Computed values

formula  symmetry  case  method  remark  result
α-TiNI  Pmmn  at 600 K  r2SCAN+rVV10  -  lattice thermal conductivity within one 100 nm grain (a) 4.8 W/(m K); lattice thermal conductivity within one 100 nm grain (b) 5.5 W/(m K); lattice thermal conductivity within one 100 nm grain (c) 0.38 W/(m K)
RbSmP4O12  C2/c  -  DFT (r2SCAN)  -  mean on site force constant (Rb) 34 N/m; mean on site force constant (Sm) 220 N/m; mean on site force constant (P) 1035 N/m; mean on site force constant (O) 387 N/m
Am2Ge2O7  Fd-3m  -  DFT (r2SCAN)  -  mean on site force constant (Am) 261 N/m; mean on site force constant (Ge) 325 N/m; mean on site force constant (O) 200 N/m
taaffeite (Mg3BeAl8O16)  -  -  DFT (r2SCAN)  signs depend on the cell's orientation  ions' part of the Pockels coefficient (r33) -0.08 pm/V; ions' part of the Pockels coefficient (r13) 0.05 pm/V; ions' part of the Pockels coefficient (r51) 0.04 pm/V